Calculated properties

Calculations on GaCrV3Se8 (space group R3m) with r²SCAN yield a Ga RMS displacement per axis at 0 K of 0.042 angstrom, a Cr RMS displacement per axis at 0 K of 0.043 angstrom, a V RMS displacement per axis at 0 K of 0.044 angstrom and a Se RMS displacement per axis at 0 K of 0.041 angstrom.
Calculations on Sc$_{4}$Te$_{5}$Se (space group C2/m) with r2SCAN+rVV10 yield a Sc RMS displacement per axis at 0 K of 0.050 angstrom, a Te RMS displacement per axis at 0 K of 0.040 angstrom and a Se RMS displacement per axis at 0 K of 0.042 angstrom.
With r2SCAN+rVV10, we obtain for Ca2SnSe3 (space group P-3m1) a Ca RMS displacement per axis at 0 K of 0.052 angstrom, a Sn RMS displacement per axis at 0 K of 0.047 angstrom and a Se RMS displacement per axis at 0 K of 0.044 angstrom.
Calculations on Sr3Fe3NbSi2O14 (space group P321) with r2SCAN+U yield a Sr RMS displacement per axis at 0 K of 0.042 angstrom, a Fe RMS displacement per axis at 0 K of 0.042 angstrom, a Nb RMS displacement per axis at 0 K of 0.036 angstrom, a Si RMS displacement per axis at 0 K of 0.044 angstrom and an O RMS displacement per axis at 0 K of 0.062 angstrom.
Calculations on Cu2InGaSe4 (space group I-42m) with r²SCAN yield a Cu RMS displacement per axis at 0 K of 0.054 angstrom, an In RMS displacement per axis at 0 K of 0.041 angstrom, a Ga RMS displacement per axis at 0 K of 0.044 angstrom and a Se RMS displacement per axis at 0 K of 0.042 angstrom.
Calculations on La$_{3}$AgGeS$_{7}$ (space group P6$_{3}$) with r²SCAN yield an Ag RMS displacement per axis at 0 K of 0.044 angstrom, a La RMS displacement per axis at 0 K of 0.037 angstrom, a Ge RMS displacement per axis at 0 K of 0.040 angstrom and a S RMS displacement per axis at 0 K of 0.052 angstrom.
Calculations on molybdenum trichloride (space group P$\bar{3}$1c) with r2SCAN+U+rVV10 yield a Mo RMS displacement per axis at 0 K of 0.041 angstrom and a Cl RMS displacement per axis at 0 K of 0.057 angstrom.
Calculations on niobium dioxide (space group P2$_{1}$/c) with r²SCAN yield a Nb RMS displacement per axis at 0 K of 0.031 angstrom and an O RMS displacement per axis at 0 K of 0.056 angstrom.
With r²SCAN, we obtain for LiPd (space group P$\bar{6}$m2) a Li RMS displacement per axis at 0 K of 0.089 angstrom and a Pd RMS displacement per axis at 0 K of 0.038 angstrom.
Calculations on Sc3SnB (space group Pm-3m) with r²SCAN yield a Sc RMS displacement per axis at 0 K of 0.046 angstrom, a Sn RMS displacement per axis at 0 K of 0.038 angstrom and a B RMS displacement per axis at 0 K of 0.057 angstrom.
Calculations on ZrNi$_{4}$Sn (space group F$\bar{4}$3m) with r²SCAN yield a Zr RMS displacement per axis at 0 K of 0.039 angstrom, a Ni RMS displacement per axis at 0 K of 0.045 angstrom and a Sn RMS displacement per axis at 0 K of 0.038 angstrom.
With r2SCAN+rVV10, we obtain for Rb6H5Cl (space group C2/m) a Rb RMS displacement per axis at 0 K of 0.059 angstrom, a H RMS displacement per axis at 0 K of 0.178 angstrom and a Cl RMS displacement per axis at 0 K of 0.067 angstrom.
Calculations on BaGd$_{2}$PdO$_{5}$ (space group P4/mbm) with r²SCAN yield a Ba RMS displacement per axis at 0 K of 0.037 angstrom, a Gd RMS displacement per axis at 0 K of 0.031 angstrom, a Pd RMS displacement per axis at 0 K of 0.031 angstrom and an O RMS displacement per axis at 0 K of 0.061 angstrom.
Calculations on sillenite-type bismuth silicon oxide with r²SCAN yield a Bi RMS displacement per axis at 0 K of 0.034 angstrom, a Si RMS displacement per axis at 0 K of 0.046 angstrom and an O RMS displacement per axis at 0 K of 0.063 angstrom.
Calculations on BaSi(BO$_{3}$)$_{2}$ (space group R$\bar{3}$) with r²SCAN yield a Ba RMS displacement per axis at 0 K of 0.037 angstrom, a Si RMS displacement per axis at 0 K of 0.041 angstrom, a B RMS displacement per axis at 0 K of 0.050 angstrom and an O RMS displacement per axis at 0 K of 0.055 angstrom.
Calculations on Sr$_{4}$Ti$_{3}$IrO$_{12}$ (space group P4/m) with r²SCAN yield a Sr RMS displacement per axis at 0 K of 0.041 angstrom, a Ti RMS displacement per axis at 0 K of 0.038 angstrom, an Ir RMS displacement per axis at 0 K of 0.024 angstrom and an O RMS displacement per axis at 0 K of 0.059 angstrom.
With r²SCAN, we obtain for YScN$_{2}$ (space group R$\bar{3}$m) an Y RMS displacement per axis at 0 K of 0.033 angstrom, a Sc RMS displacement per axis at 0 K of 0.041 angstrom and a N RMS displacement per axis at 0 K of 0.055 angstrom.
Calculations on Zn$_{3}$Al$_{2}$Se$_{6}$ (space group R3) with r²SCAN yield a Zn RMS displacement per axis at 0 K of 0.049 angstrom, an Al RMS displacement per axis at 0 K of 0.053 angstrom and a Se RMS displacement per axis at 0 K of 0.043 angstrom.
Calculations on Na$_{2}$MgGeO$_{4}$ (space group Pc) with r²SCAN yield a Na RMS displacement per axis at 0 K of 0.065 angstrom, a Mg RMS displacement per axis at 0 K of 0.051 angstrom, a Ge RMS displacement per axis at 0 K of 0.037 angstrom and an O RMS displacement per axis at 0 K of 0.060 angstrom.
With r2SCAN+U, we obtain for orthorhombic CaMoO$_{3}$ a Ca RMS displacement per axis at 0 K of 0.049 angstrom, a Mo RMS displacement per axis at 0 K of 0.030 angstrom and an O RMS displacement per axis at 0 K of 0.057 angstrom.
With r²SCAN, we obtain for NiGaCr$_{4}$Se$_{8}$ (space group F$\bar{4}$3m) a Ni RMS displacement per axis at 0 K of 0.046 angstrom, a Ga RMS displacement per axis at 0 K of 0.042 angstrom, a Cr RMS displacement per axis at 0 K of 0.043 angstrom and a Se RMS displacement per axis at 0 K of 0.040 angstrom.
With r2SCAN+rVV10, we obtain for Ba$_{3}$BPS$_{7}$ (space group Pnma) a Ba RMS displacement per axis at 0 K of 0.042 angstrom, a B RMS displacement per axis at 0 K of 0.062 angstrom, a P RMS displacement per axis at 0 K of 0.048 angstrom and a S RMS displacement per axis at 0 K of 0.059 angstrom.
With r2SCAN+U, we obtain for MgNi2O4 (space group I41/a) a Mg RMS displacement per axis at 0 K of 0.049 angstrom, a Ni RMS displacement per axis at 0 K of 0.035 angstrom and an O RMS displacement per axis at 0 K of 0.052 angstrom.
With r²SCAN, we obtain for Ca$_{5}$Si$_{3}$ (space group I4/mcm) a Ca RMS displacement per axis at 0 K of 0.055 angstrom and a Si RMS displacement per axis at 0 K of 0.057 angstrom.